- monoclinic IGZO [P2/m, no. 10], (F_O–N_O) defect complex, Ga and Zn ordered in rows, charge 0, C1 symmetry, local vibrational mode: the only one: RPBE at r2SCAN's lattice (remark: its lab check passed, but had no case like this) harmonic wavenumber 748 cm⁻¹
- hydroxylated rutile SnO2 (110) surface with terminal and bridging OH densities of 4.7 and 4.7 nm⁻² respectively, reaction (O)2Sn(NMe2)2* + H2O → (O)2Sn(NMe2)(OH)* + HNMe2 (co-reactant's ligand exchange; following O-H* + Sn(NMe2)4 → O-Sn(NMe2)3* + HNMe2 and then O-H* + O-Sn(NMe2)3* → (O)2Sn(NMe2)2* + HNMe2; the grafted Sn is bonded to two O of the surface), 1.29 nm² surface cell: ωB97M-V//r2SCAN+rVV10 (remark: not checked against measurements; sensitive to the slab's thickness; the starting fragment isn't quite the equation's) E_ads before reaction (negative = bound) -0.74 eV, ΔE_rxn from the separated reactants to the separated products -0.07 eV, best-site reaction energy including product desorption, from separated reactants to separated products (best of the sites found) -0.03 eV, ΔE_rxn from the separated reactants to the adsorbed products, prior to desorption -1.06 eV, ΔE_des of the gaseous product 0.99 eV
- bare Mo(110) slab, C atom (in CH2; bonded to 2 H, and to 3 Mo of the surface) of the adsorbed product of the step Me* → CH2* + H* (earlier: Me is adsorbed alone), adsorption density 0.89 nm⁻²: RPBE ΔSCF on r2SCAN+rVV10 geometries (remark: the product may have lower forms) C 1s XPS peak position on a Fermi-referenced binding-energy scale calibrated with one measured line 283.44 eV
- CF3 on fluorinated alpha-Al2O3(0001) with 15.3 bridge-bonded F per nm², molecular adsorbate, areal density 0.73 nm⁻²: ωB97M-V//r2SCAN+rVV10 (remark: not checked against measurements) electronic adsorption energy ΔE_ads, exothermic negative -0.19 eV
- bare (100) face of TiN, O atom (bonded to Ti of the surface) of the adsorbed product of the step RuO4 → RuO3* + O*, adsorption density 0.86 nm⁻²: r2SCAN ΔSCF on r2SCAN+rVV10 geometries (remark: its lab check passed, but had no case like this; may be in another magnetic state; the product may have lower forms) O 1s XPS peak position on a Fermi-referenced binding-energy scale calibrated with one measured line 528.58 eV
- (201) twin boundary of NiSi with the MnP structure: PBEsol + Landauer transport (remark: the same calculation in r2SCAN missed its lab check on pure metals' clean boundaries) areal resistance 1.21 fΩ m², mean electron reflection probability 44.2 %, Landauer–Büttiker conductance per unit area 0.3667 ×10¹⁵ S/m²
- Ru(0001), with a quarter layer of O in hcp hollows (2×2), surface Ru atom (bonded to H and 9 Ru; 1.2 Å below the adsorbate-free surface's top heavy atom; one of 2 alike) beside intact adsorbed SiMe2(NMe2)2, coverage 0.99 per nm²: r2SCAN+rVV10 bonded Ru–H distance 1.94 Å, min. Ru-Ru bond distance 2.56 Å, longest Ru-Ru bond distance 2.71 Å
- aqueous equilibrium [YF4(H2O)3]⁻ + F⁻ ⇌ [YF5(H2O)]²⁻ + 2 H2O: ωB97M-V/SMD//B3LYP-D4 with no outer waters (remark: this method missed its lab check; the method's mean absolute error on like measurements is 8.1 log units) decadic logarithm of the complexation constant at 25 °C 12.8, standard Gibbs free energy of reaction at 25 °C -73.1 kJ mol⁻¹
- AlN(0001) with three NH2 and one NH3 per four surface Al atoms, bis(cyclopentadienyl)dimethylhafnium adsorbed, surface cell area 1.00 nm², p = 10 Pa: transition-state theory on optB88-vdW//r2SCAN+rVV10 (remark: not checked against measurements; the polar slab has an unscreened field) log10 θ_mol,eq (fractional, non-reactive) at 250 °C -6.2
- aqueous conversion of [Ru(C2H5O7P2)(OH)(H2O)3]⁻ (octahedral, doublet, ligand bound by 2 phosphoryl O, protonated at alcohol O and phosphoryl O) to [Ru(C2H4O7P2)(H2O)3]⁻ (octahedral, doublet, ligand bound by 1 alcohol O and 2 phosphoryl O, protonated at phosphoryl O), balanced by liquid water; ligand, in any protonation state: 1-hydroxyethane-1,1-diphosphonate: LC-ωPBE-D3(BJ)/SMD//B3LYP-D4 with no outer waters (remark: not checked against measurements) standard Gibbs energy difference (products − reactants) at 25 °C 6.0 kJ mol⁻¹
- C6* (chain) → 2 CCC* on Si-terminated CoSi2(111), chain-C6: a chain of bare carbon atoms: harmonic transition-state theory on rev-vdW-DF2 (remark: this method missed its lab check on barriers; the surface itself rearranges; a much lower path may exist) base-10 logarithm of the forward reaction rate constant in s⁻¹ at 200 °C -8.8, base-10 logarithm of the forward reaction rate constant in s⁻¹ at 300 °C -4.8, base-10 logarithm of the forward reaction rate constant in s⁻¹ at 400 °C -2.0, log10 of the reverse rate constant in s⁻¹ at 300 °C, per site at unit coverages 5.3
- single Ru-for-Al substitution in the terminating Al plane of RuAl(100): r2SCAN+rVV10 on rescaled rev-vdW-DF2 geometries (remark: the same calculation in rev-vdW-DF2 missed its lab check on pure metals; magnetic, but relaxed without spin) substitution energy of Ru for Al relative to bulk Ru and bulk Al 3.09 eV
- gaseous Ga(NHMe), name: (methylamido)gallium: ωB97X-D3(BJ) Ga–N separation 1.867 Å
- interstitial O2 molecule in amorphous In-Ga-Zn oxide (In:Ga:Zn = 4:2:3), q = 0, molecular O2 (S = 1), no metal–O bonds: r²SCAN (remark: a learned potential made the glass) length of the O-O bond 1.217 Å, highest harmonic LVM wavenumber of the defect in a rigid host 1509 cm⁻¹, mean Bader atomic charge Q_B of the specified O atoms -0.06 e
- bare (001) surface of C54-TiSi2, C atom (in C8H24N4Ta; bonded to 3 H and N, and to Ti of the surface) of reacted Ta(NMe2)5 (split into C8H24N4Ta (on Si and Ti) and C2H6N (on Ti)), adsorption density 0.64 nm⁻²: r2SCAN ΔSCF on r2SCAN+rVV10 geometries (remark: its lab check passed, but had no case like this; the thin slab distorts; the surface is metastable, as it has a lower form; other products may be lower) C 1s XPS peak position on a Fermi-referenced binding-energy scale calibrated with one measured line 285.96 eV
- baddeleyite (zirconia), (Cl_O–V_O) defect complex, charge -2, spin 1/2, on the O site with 4 Zr at a mean 2.21 Å and the O site with 3 Zr at a mean 2.09 Å, about C1 symmetry, nucleus: O with 4 Zr at 2.14 to 2.30 Å, 2.3 Å from the atom with the most spin: r2SCAN on HSE06 geometries Voronoi spin population of the atom 0.034 electrons